First-principles data

Substitutional C on the O site complexed with substitutional Ti on the Ga site (CO–TiGa) in monoclinic Ga2O3 (charge 0, spin 1/2, on the Ga site with 6 O at a mean 2.00 Å and the O site with 3 Ga at a mean 1.87 Å, about Cs symmetry, nucleus: Ga with 3 O at 1.86 to 1.89 Å and 1 C at 1.89 Å, 1.89 Å from the atom with the most spin, mean of 2 alike) was studied in HSE (remark: this charge is never the stable one; the isotropic part lacks core polarization), where its principal value of A(⁶⁹Ga) closest to zero equals -115 MHz, its ⁶⁹Ga principal hyperfine coupling constant (second largest in magnitude) equals -125 MHz and its largest-magnitude principal value of the ⁶⁹Ga hyperfine tensor equals -129 MHz.
Substitutional Ga on the Si site complexed with interstitial Cu (Ga_Si–Cu_i) in α-quartz SiO2 (space group P3_221) (charge -1, spin 1/2, about C1 symmetry, nucleus: Ga with 4 O at 1.77 to 1.85 Å, part of the defect, 2.82 Å from the atom with the most spin) was studied in HSE (remark: this charge is never the stable one; the isotropic part lacks core polarization), where its principal value of A(⁶⁹Ga) closest to zero equals 6.74 MHz, its ⁶⁹Ga principal hyperfine coupling constant (second largest in magnitude) equals 6.80 MHz and its largest-magnitude principal value of the ⁶⁹Ga hyperfine tensor equals 7.58 MHz.
Substitutional Mn on the Ga site complexed with the Ga vacancy (MnGa–VGa) in GaN (charge 0, spin 5/2, about Cs symmetry, nucleus: Ga with 4 N at 1.93 to 1.95 Å, 3.16 Å from the atom with the most spin, mean of 2 alike) was studied in HSE (remark: may be spin-contaminated; the isotropic part lacks core polarization), where its principal value of A(⁶⁹Ga) closest to zero equals 26.8 MHz, its ⁶⁹Ga principal hyperfine coupling constant (second largest in magnitude) equals 27.0 MHz and its largest-magnitude principal value of the ⁶⁹Ga hyperfine tensor equals 30.9 MHz.
B on Ga's site next to O on As's site in zinc-blende GaAs (space group F-43m) (charge 0, spin 1/2, about C3v symmetry, nucleus: Ga with 4 As at 2.44 to 2.49 Å, 3.9 Å from the atom with the most spin, mean of 6 alike) was studied in HSE (remark: this charge is never the stable one; the isotropic part lacks core polarization), where its principal value of A(⁶⁹Ga) closest to zero equals 46.7 MHz, its ⁶⁹Ga principal hyperfine coupling constant (second largest in magnitude) equals 47.3 MHz and its largest-magnitude principal value of the ⁶⁹Ga hyperfine tensor equals 51.5 MHz.
Substitutional F on the O site complexed with substitutional Ga on the Al site (FO–GaAl) in corundum (Al2O3) (charge 0, spin 1/2, about C1 symmetry, nucleus: Ga with 5 O at 1.93 to 2.25 Å, part of the defect and with the most spin) was studied in HSE (remark: this charge is never the stable one; the isotropic part lacks core polarization), where its principal value of A(⁶⁹Ga) closest to zero equals 7415 MHz, its ⁶⁹Ga principal hyperfine coupling constant (second largest in magnitude) equals 7417 MHz and its largest-magnitude principal value of the ⁶⁹Ga hyperfine tensor equals 7579 MHz.
Within HSE, substitutional Ga on the Zr site complexed with interstitial F (Ga_Zr–F_i) in monoclinic ZrO2 (charge -1, spin 1/2, about C1 symmetry, nucleus: Ga with 4 O at 1.90 to 1.97 Å, part of the defect, 3.56 Å from the atom with the most spin) (remark: this charge is never the stable one; the isotropic part lacks core polarization) is found to have a principal value of A(⁶⁹Ga) closest to zero of -0.14 MHz, a ⁶⁹Ga principal hyperfine coupling constant (second largest in magnitude) of -0.98 MHz and a largest-magnitude principal value of the ⁶⁹Ga hyperfine tensor of -1.04 MHz.